Computed values

## RaTaO$_3$ in Pm$\bar{3}$m
r2SCAN+rVV10 results
net magnetic moment μ: 0.00 μB per atom

## ordered Hf$_{0.5}$Ti$_{0.5}$NbC$_2$ in I$\bar{4}$m2
r2SCAN results
net magnetic moment μ: 0.00 μB per atom

## Ag$_2$BeSnO$_4$ in I$\bar{4}$
r2SCAN+rVV10 results
net magnetic moment μ: 0.00 μB per atom

## Li2CdSnS4 in Pmn21
r2SCAN results
net magnetic moment μ: 0.00 μB per atom

## Cs$_3$SbO$_4$ in Pmmn
r2SCAN+rVV10 results
net magnetic moment μ: 0.00 μB per atom

## Lu4Hf3S12 in P-3
r2SCAN+D4 results
net magnetic moment μ: 0.00 μB per atom

## V$_5$ReSi$_2$ in P$\bar{4}$m2
r2SCAN results
net magnetic moment μ: 0.00 μB per atom

## ordered Ta$_{0.25}$Nb$_{1.75}$O$_5$ in Immm
r2SCAN results
net magnetic moment μ: 0.00 μB per atom